DFT results

Within r²SCAN, the (11$\bar{2}$3) surface of Ca2 N6 Ta3 [No. 193] is found to have a surface energy σ of 0.3 J/m².
The (1 1 $\bar{1}$) surface of Hf1 Mo1 O5 [No. 15] was studied in r²SCAN, where its surface energy σ equals 0.7 J/m².